Calculated properties

compound  space group  case  theory  remark  calculated energy gap [eV]
RbLiCoSe2  I-4m2  on the lattice of RbLiCdSe2  HSE06  doubtful  2.05
Lu2GeTe  I-42d  at the lattice parameters of In2GeTe  r2SCANh  -  0.94